[PBEsol] AlLi (space group Fd3̄m), Li-site vacancy (V_Li) (remark: the same calculation in r2SCAN missed its lab check on diffusion in compounds): migration barrier = 0.13 eV
[r2SCAN on HSE06 geometries] zinc-blende Si₀.₅Ge₀.₅, Si-site vacancy (V_Si), an ordered alloy, charge -3, spin 1/2, about C2v symmetry, nucleus: Si with 4 Ge at 2.40 Å, 6.23 Å from the atom with the most spin, mean of 4 alike: net spin on the atom (in its Voronoi cell) = 0.009 electrons